DFT results

Task: estimate the r2SCAN-D4//ωB97X-D3(BJ) result for the gas-phase dissociative electron attachment e⁻ + WI3 → WI2⁻ + I (remark: not checked against measurements).
Answer: thermochemical threshold energy at 0 K 0.82 eV

Task: estimate the a collision-limit estimate on PBE0-D3(BJ) result for the gas-phase reaction Ir(MeCp)(cod) → Ir(cod) + MeCp (cod: 1,5-cyclooctadiene) (remark: not checked against measurements).
Answer: log10 of an upper bound on the high-pressure rate constant in s⁻¹ (200 °C) -29.8, log10 of an upper bound on the high-pressure rate constant in s⁻¹ (300 °C) -20.9 and log10 of an upper bound on the high-pressure rate constant in s⁻¹ (400 °C) -14.7

Q: What does rev-vdW-DF2 give for the band of the bend of NH bonded to three Al (2 modes per cell) at the reacting site after the step N-H* + Hf(NEtMe)4 → N-Hf(NEtMe)3* + HNEtMe on AlN(10-10) with all Al on-top sites singly occupied by NH2 and all N on-top sites by H (supercell cross-section 0.9 nm²) (remark: the product may have lower forms)?
A: The harmonic wavenumber (intensity-weighted mean) is 1015 cm-1.

Q: What does PBEsol on r2SCAN+rVV10 geometries give for perovskite SrSnO3 ((001) film at -3% biaxial strain, space group I4/mcm, pseudocubic axes a ≤ b) (remark: not checked against measurements)?
A: The mean Born effective charge of Sr along a is 2.44 e, the mean Born effective charge of Sr along b is 2.44 e, the mean Born effective charge of Sr along c is 2.76 e, the mean Born effective charge of Sn along a is 4.18 e, the mean Born effective charge of Sn along b is 4.18 e and the mean Born effective charge of Sn along c is 4.37 e.

Task: estimate the HSE06 hybrid DFT result for Co on W's site in 2H-WS2 [P63/mmc] (with the pure elements as reservoirs) (remark: a hybrid suits this metal reservoir poorly; not checked against measurements).
Answer: formation energy with Fermi level in mid gap 3.72 eV, most stable charge with Fermi level in mid gap -1 e, formation energy with Fermi level at valence band top (charge 0) 4.02 eV, formation energy with Fermi level at valence band top (charge -1) 4.52 eV and formation energy with Fermi level at valence band top (charge -2) 5.54 eV

Q: What does r2SCAN+rVV10 give for the reaction Cl* + H* → HCl(g) (recombinative desorption) at the two atoms of one dimer (Ge-Cl and Ge-H) on otherwise hydrogen-covered silicon (001)-(2×1) surface with a germanium top layer (periodic surface cell, 2.36 nm²)?
A: The zero-point correction to the reaction energy (to the separated products) is -0.06 eV.

Task: estimate the HSE06 hybrid DFT result for Ru on Al's site in GaAl7N8 [Cm] (an ordered alloy, on the 4b site with 4 N neighbours at a mean 1.89 Å, with the pure elements as reservoirs) (remark: a hybrid suits this metal reservoir poorly; not checked against measurements).
Answer: formation energy with Fermi level at valence band top (charge -2) 14.07 eV

Q: What does HSE06 hybrid DFT give for a N–Si defect pair (N(O)–Si(Ga)) in InGaZnO4 [P2/m] (cation-ordered structure, lowest-energy configuration for each charge state) (remark: not checked against measurements)?
A: The change in formation energy at a hydrostatic volume change of -1.5% (charge +2, Fermi level at the valence band top) is 82 meV, the change in formation energy at a hydrostatic volume change of +1.5% (charge +2, Fermi level at the valence band top) is -86 meV, the change in formation energy at -2% biaxial strain in the (001) plane (charge +2, Fermi level at the valence band top) is -260 meV, the change in formation energy at +2% biaxial strain in the (001) plane (charge +2, Fermi level at the valence band top) is 224 meV, the change in formation energy at -1% strain under uniaxial stress along [100] (charge +2, Fermi level at the valence band top) is -8 meV and the change in formation energy at +1% strain under uniaxial stress along [100] (charge +2, Fermi level at the valence band top) is 5 meV.

Task: estimate the transition-state theory with Eckart tunneling on ωB97M-V//ωB97X-D3(BJ) result for the gas-phase silylation MoO2F2 + SiH4 → MoO2(SiH3)F + HF (remark: not checked against measurements).
Answer: log10 of the reaction probability per collision (100 °C, high-pressure limit) -27.2, log10 of the reaction probability per collision (200 °C, high-pressure limit) -22.2, log10 of the reaction probability per collision (300 °C, high-pressure limit) -18.9 and log10 of the reaction probability per collision (400 °C, high-pressure limit) -16.5

Q: What does r2SCAN-D4//ωB97X-D3(BJ) give for the gas-phase dissociative ionization e⁻ + Mg(SMe)2 → Mg(SMe)⁺ + SMe + 2 e⁻ (remark: not checked against measurements)?
A: The thermochemical threshold energy at 0 K is 10.16 eV.

Task: estimate the RPBE on PBEsol geometries result for Ta_Rh at the 60° 1/2⟨110⟩ dislocation in Rh [Fm-3m] (slip vector 1/2⟨110⟩ on (111), line sense along ⟨110⟩, one defect per 8.0 Å of dislocation length) (remark: the same calculation in r2SCAN missed its lab check in other metals).
Answer: binding energy to the dislocation (positive if they attract) 0.35 eV

Q: What does PBE0-D3(BJ) give for the gas-phase reaction CoF2 + NH3 → CoF(NH2) + HF (remark: not checked against measurements)?
A: The reaction enthalpy at 298 K is 61.7 kJ/mol and the reaction entropy at 298 K and 1 bar is 13 J/(mol K).